Simulation summary

With vdW-DF-C09, we obtain for tetragonal Na2SnBrI3 (I4mm) (under an applied pressure of 3 GPa) a harmonic mean of the directional hole effective masses of 0.056 m₀.
With mBEEF, we obtain for tetragonal CsBe4As3 (P4/mmm) (uniaxial [001] strain of -3%) a harmonic mean of the directional hole effective masses of 0.284 m₀, a strain energy of 3.991 meV atom⁻¹ and an applied uniaxial stress (σ > 0 for tension) of -2.193 GPa.
Calculations on NbMnAl (P63/mmc) (spins ferromagnetic) with HISS (remark: doubtful) yield a V/N of 16.6 A^3/atom.
Calculations on monoclinic Ag3HfF7 (Cm) with SevenNet-0 (machine-learned potential) yield a V/N of 15.8 A^3/atom.